First-principles data

CuLiO₂ [C2/m, monoclinic]
functional: DFT (r2SCAN)
net Bader charge of oxygen: -1.09 e